DFT results

Within r²SCAN, a (100)-oriented LiFeCl4 surface (I-4) (11.1 Å slab) is found to have a net spin moment of 0.8 μB per atom.
Sn substituting for Ga in V6PtGa (Pm-3) (1 in 4) was studied in r²SCAN, where its a-axis lattice constant equals 4.791 Å, its mean dopant-site bond length (CN = 12) equals 2.754 Å and its relative change in volume per atom equals 1.426 %.
A neutral S interstitial in Pb2CdSn2S5 (C2/m) (30-atom cell, from the pure elements) was studied in HSE (remark: doubtful: the reference from which the result counts may be unsound), where its formation energy E_f equals 0.8 eV.
Within r2SCAN+SOC, a neutral titanium antisite on the hafnium site (TiHf) in HfTi6Sn4 (R-3m) (pure-element reservoirs, 44-atom supercell) (remark: doubtful: it includes the strain energy of another functional's geometry) is found to have a formation energy E_f of 0.4 eV.
Within HSE, a (10-10)-oriented Pd6Ge2S surface (P-62m) (12.0 Å slab) (remark: doubtful: it includes the strain energy of another functional's geometry) is found to have a surface energy per unit area of 1.3 J/m2.
a (001)-oriented YCu4P2 surface (P42/mnm) (5.6 Å slab) was studied in HISS, where its computed VBM–CBM gap equals 0.0 eV.
Within vdW-DF-cx, the neutral strontium vacancy (VSr) in LiSrP (P4/nmm) (pure-element reservoirs, 24-atom supercell) (remark: doubtful: it includes the strain energy of another functional's geometry) is found to have a formation energy E_f of 3.9 eV.
A zirconium-on-hafnium substitution (Zr_Hf) (next to 6 N) in Hf2VCN2 (P3m1) (1 of 8 replaced) was studied in GGA-PBEsol (remark: doubtful: the cells may differ in a second way, such as a distortion that only some of them made, so their differences needn't come from the stated change), where its substitution energy E_sub equals 0.0 eV.
A neutral Mo vacancy (next to 10 Mo and 4 Ta) in TaMo2 (P4/mmm) (24-atom cell, Ta-rich) was studied in r²SCAN, where its formation energy E_f equals 3.5 eV.
MgAuIn (F-43m) was studied in r²SCAN, where its a-axis lattice constant equals 6.450 Å, its density ρ equals 8.319 g/cm3, its nearest-neighbor distance averaged over all atoms equals 2.793 Å and its shortest interatomic distance d_min equals 2.793 Å.
Br substituting for Te in Ti5Te4 (I4/m) (1 in 12) was studied in GGA-PBEsol, where its electronic density of states near the Fermi level (within about 0.4 eV) equals 0.794 states/eV per atom.
Within DD-RSH-CAM, a rhodium-on-magnesium substitution (RhMg) in B3 magnesium selenide (x_Rh = 6.25%) is found to have a computed widest gap in the density of states around EF of 3.701 eV, a computed energy gap between occupied and unoccupied states of 3.701 eV, a total spin moment ms of the cell of 3 Bohr magnetons and a largest atomic spin magnetic moment of 2.140 Bohr magnetons. Experimentally, undoped MgSe (zincblende, F-43m) has a band gap of 4.0 eV.